First-principles data

Crystal & Symmetry & Case & Method & Remark & Result \\
\hline
ScSeCl & Pmmn & - & r2SCAN+D3(BJ) & doubtful & direction-averaged hole mass m$_h$ (harmonic mean) 0.566 m_e \\
InCuAgHf & - & film with its surfaces parallel to the (110) planes, around 14 Å in thickness & HSE & - & electronic DOS in a window of about ±0.2 eV centered on the Fermi energy 0.294 states/eV per atom \\
Lu$_2$Ba$_3$O$_6$(101) & I4/mmm & d$_{slab}$ = 8.4 Å & HISS+SOC & - & ionization energy 5.4 eV \\
TaHf$_2$S$_3$Te$_3$ & Cm & ultrathin sheet, 1 ML & rMS-RPBEl & doubtful & work function Φ 4.5 eV \\
NbCrCN & R3m & - & TM & - & electronic DOS in a window of about ±0.2 eV centered on the Fermi energy 0.261 states/eV per atom; Fermi-surface average of v$_F$ 4.574 10⁵ m/s; spin polarisation of the electronic states near the Fermi level -40.30 %; maximum spin magnetic moment on a single atom 2.110 μ_B \\
ZrBaSiO$_5$ & C2/c & Lu at the Ba position (Lu$_{Ba}$), 1/4 substitution & optB86b-vdW & - & net spin magnetization integrated over the cell 0.998 μ_B; maximum spin magnetic moment on a single atom 0.296 μ_B \\
AgBa$_2$(101) & I4/mmm & d$_{slab}$ = 11.7 Å & GGA-PBEsol & - & surface energy 0.6 J m⁻² \\
Ga$_2$Cu$_2$ZrY(11-20) & P-6m2 & d$_{slab}$ = 6.4 Å & vdW-DF2 & doubtful: it includes the strain energy of another functional's geometry & surface energy 1.2 J m⁻² \\
L12 InAg$_3$ & - & Bi at the In position (Bi$_{In}$), 1/8 substitution & PBEsol+D3(BJ) & doubtful: it includes the strain energy of another functional's geometry & ΔE$_{sub}$ 0.7 eV \\
Zn$_8$Cu(110) & I4/mmm & d$_{slab}$ = 11.4 Å & r²SCAN & - & mean nearest-neighbour distance 2.644 Å; film thickness measured between the outermost atomic centers 9.409 Å; minimum interatomic distance 2.624 Å \\
V$_3$Nb$_5$C$_3$N$_5$ & P3m1 & O at the N position (O$_{N}$) (site 3 of 5), 20% O doping & PBEsol+DMFT & - & largest long-lived d-shell local moment in the paramagnetic state 0.215 μ_B; largest instantaneous d-shell magnetic moment 1.740 μ_B \\
Al$_5$PtRh$_4$ & P4/mmm & - & GGA-PBEsol & - & minimum optical phonon frequency ω$_{min}$ at the Γ point (imaginary modes negative) 57.76 cm⁻¹ \\